Computed values

MACE-MPA-0+D3(BJ) (machine-learned potential) run on TaSbO5 (#26) (remark: doubtful) finished: Debye temperature derived from elastic moduli = 485.1 K
DFT-PBEsol run on AgYS2 (#156) finished: Debye temperature derived from elastic moduli = 237.7 K
PET-OMat-S (machine-learned potential) run on GeSi3C3Sn (#38) finished: Debye temperature derived from elastic moduli = 599.3 K
DFT (r2SCAN) run on NiB (#62) finished: Debye temperature derived from elastic moduli = 685.4 K
DFT-PBEsol run on Cu2Ba3O5 (#71) finished: Debye temperature derived from elastic moduli = 355.2 K
MACE-MPA-0 (machine-learned potential) run on La4As3N (#221) finished: Debye temperature derived from elastic moduli = 300.0 K
hybrid DFT (HSE06) run on K6H4ClF (#12) finished: Debye temperature derived from elastic moduli = 288.2 K
DFT-PBEsol run on Ga2CdGeO6 (#15) finished: Debye temperature derived from elastic moduli = 371.0 K
DFT-PBEsol run on IrCu (Fddd) finished: Debye temperature derived from elastic moduli = 341.4 K
optPBE-vdW run on CdZnMg4O6 (#6) finished: Debye temperature derived from elastic moduli = 633.6 K
DFT-PBEsol run on Sn6Mg5Ca (#12) finished: Debye temperature derived from elastic moduli = 194.0 K
MACE-MPA-0 (machine-learned potential) run on AlTiBr2Cl4 (#2) finished: Debye temperature derived from elastic moduli = 297.5 K
DFT-PBEsol run on SrSiAs2O8 (#12) finished: Debye temperature derived from elastic moduli = 500.4 K
PET-MAD-S 1.6 (machine-learned potential) run on Al4AuPd3Ca4Ge4 (#160) finished: Debye temperature derived from elastic moduli = 301.7 K
DFT-PBEsol run on Ti8ZnSb2 (C2/m) finished: Debye temperature derived from elastic moduli = 317.1 K
PET-OMat-S (machine-learned potential) run on Pb2SnNiSr (#107) finished: Debye temperature derived from elastic moduli = 140.5 K
DFT-PBEsol run on ScYAsTe (#160) finished: Debye temperature derived from elastic moduli = 332.9 K
optB88-vdW run on InAlPt3Pd3 (#12) finished: Debye temperature derived from elastic moduli = 270.8 K
DFT-PBEsol run on In6Au2Pd (#71) finished: Debye temperature derived from elastic moduli = 205.2 K
DFT-PBEsol run on WYN3 (#12) finished: Debye temperature derived from elastic moduli = 421.5 K
DFT-PBEsol run on ordered BeHg0.5Zn0.5Te2 (#156) finished: Debye temperature derived from elastic moduli = 220.4 K
MACE-MPA-0 (machine-learned potential) run on Nb2SrO6 (#12) finished: Debye temperature derived from elastic moduli = 400.7 K
DFT-PBEsol run on HgZn2Te3 (P3m1) finished: Debye temperature derived from elastic moduli = 185.6 K
PET-OMAD-S+D3(BJ) (machine-learned potential) run on GaInBP3 (#8) finished: Debye temperature derived from elastic moduli = 427.9 K
DFT-PBEsol run on Pt3Cu7 (C2/m) finished: Debye temperature derived from elastic moduli = 313.5 K
DFT (r2SCAN) run on ordered Mg0.25Cd0.75S (#215) finished: Debye temperature derived from elastic moduli = 240.3 K
DFT (r2SCAN) run on ordered Hg0.5Zn0.5S0.75Se0.25 (#8) finished: Debye temperature derived from elastic moduli = 217.3 K
MACE-MPA-0 (machine-learned potential) run on CdZn2Co2La4 (#10) finished: Debye temperature derived from elastic moduli = 201.8 K
DFT (r2SCAN) run on Sn3In2Ni6Sb (#25) finished: Debye temperature derived from elastic moduli = 311.6 K
DFT (r2SCAN) run on AlRuCaBaO6 (#216) (remark: not the ground state) finished: Debye temperature derived from elastic moduli = 635.4 K
DFT-PBEsol run on Sr3Au2Sn4 (C2/m) finished: Debye temperature derived from elastic moduli = 202.2 K
DFT-PBEsol run on V4Pd (Fmmm) finished: Debye temperature derived from elastic moduli = 364.8 K